SevenNet-l3i5 (machine-learned potential) run on Ti3GaN2 in P63/mmc finished: lowest optical phonon at the zone centre (negative if imaginary) = 62.59 cm⁻¹
DFT-PBEsol run on Rb2ScInI4Br2 in P-1 finished: lowest optical phonon at the zone centre (negative if imaginary) = 22.36 cm⁻¹, mean electronic relative permittivity = 4.585, long-wavelength refractive index (mean over directions) = 2.141
DFT-PBEsol run on Ba6SSe4Te in C2/m, #12 finished: lowest optical phonon at the zone centre (negative if imaginary) = 62.53 cm⁻¹, mean electronic relative permittivity = 5.579, long-wavelength refractive index (mean over directions) = 2.362
DFT-r2SCAN run on CoLaY in Immm, #71, external pressure of 6 GPa finished: lowest optical phonon at the zone centre (negative if imaginary) = 58.43 cm⁻¹
DFT-r2SCAN run on Ni3Co4Ge2 in P-3m1 (remark: doubtful) finished: lowest optical phonon at the zone centre (negative if imaginary) = 104.5 cm⁻¹
PET-MAD-S 1.6 (machine-learned potential) run on Al2N2TaTi3 in P3m1, #156 finished: lowest optical phonon at the zone centre (negative if imaginary) = 88.09 cm⁻¹
MACE-MPA-0 (machine-learned potential) run on YFe2GeSi in I4mm finished: lowest optical phonon at the zone centre (negative if imaginary) = 110.1 cm⁻¹
PET-OMAD-S (machine-learned potential) run on ordered Na0.5Li0.5BeSb in P-3m1, #164, uniaxial strain ε = +3.6% along [11-20] finished: lowest optical phonon at the zone centre (negative if imaginary) = 54.45 cm⁻¹
DFT-PBEsol run on Ag3Cs2NaRb2S4 in Fmm2, #42, using the Cs2Rb2K3NaS4 cell parameters finished: lowest optical phonon at the zone centre (negative if imaginary) = -45.10 cm⁻¹
DFT-PBEsol run on AlGaN3Sc in P-3m1, #164 finished: lowest optical phonon at the zone centre (negative if imaginary) = 93.70 cm⁻¹, mean lattice thermal conductivity at 300 K = 7.881 W/(m K), lattice thermal conductivity across the c axis at 300 K = 9.117 W/(m K), mean lattice thermal conductivity at 300 K with a single isotope of each element = 7.901 W/(m K)
DFT-r2SCAN run on Heusler AlNi2Ta finished: lowest optical phonon at the zone centre (negative if imaginary) = 126.5 cm⁻¹
DFT-PBEsol run on Cd2Mg4Se5Te in P1, #1, uniaxial strain ε = +2% along [001] finished: lowest optical phonon at the zone centre (negative if imaginary) = 39.20 cm⁻¹, mean electronic relative permittivity = 5.716, long-wavelength refractive index (mean over directions) = 2.391